Simulation summary

| formula | symmetry | case | functional | remark | surface energy [J/m²] | experiment |
|---|---|---|---|---|---|---|
| Rh3W(10-11) surface | P6_3/mmc | film thickness 15.9 Å | PET-OMAD-S (machine-learned potential) | - | 2.92 | - |
| LaNiP2Rh(100) surface | P4/nmm | film thickness 12.2 Å | DFT-PBEsol | - | 1.33 | - |
| Co2Si3(0001) surface | P-3m1 | film thickness 18.5 Å | DFT-r2SCAN | - | 1.58 | - |
| AuMg6Zn(100) surface | I4/mmm | film thickness 4.6 Å | DFT-r2SCAN | - | 0.82 | - |
| zinc-blende InP(110) surface | F-43m | film thickness 10.4 Å | mBEEF | doubtful: it includes the strain energy of another functional's geometry | 0.67 | surface energy 0.86 J/m² (single crystal, (110) face, indentation bend fracture) |
| L12 GeNi3(111) surface | - | film thickness 10.2 Å | DFT (LDA) | doubtful: it includes the strain energy of another functional's geometry | 2.14 | - |
| AsBi3Se2(010) surface | C2/c | film thickness 20.7 Å | PET-OMat-S (machine-learned potential) | - | 0.21 | - |
| AsHgSbSr2(100) surface | Cmc2_1 | film thickness 9.2 Å | r²SCAN+D3(BJ) | - | 0.79 | - |
| NiPt6Zn2(001) surface | Fmmm | film thickness 11.7 Å | DFT-r2SCAN | - | 1.93 | - |
| Cu4Ni4Pd(001) surface | I4/mmm | film thickness 7.1 Å | DFT-r2SCAN | - | 2.00 | - |
| AlLaZn(110) surface | C2/m | film thickness 15.8 Å | MS1 | doubtful: it includes the strain energy of another functional's geometry | 1.29 | - |
| PdZrSb2 | P4/nmm | (100) surface, 6.3 Å film | r²SCAN+SOC | doubtful: it includes the strain energy of another functional's geometry | 0.98 | - |
| S3Sr(100) surface | Aea2 | film thickness 16.9 Å | DFT-HSE06 | - | 0.27 | - |
| CoV8(110) surface | I4/mmm | film thickness 12.3 Å | DFT-PBEsol | - | 2.99 | - |
| CaN2Ta(10-10) surface | R-3m | film thickness 5.4 Å | DFT-r2SCAN | - | 2.01 | - |
| Al3RhSn2Y3(10-10) surface | P-62m | film thickness 18.6 Å | DFT-HSE06 | doubtful: it includes the strain energy of another functional's geometry | 1.07 | - |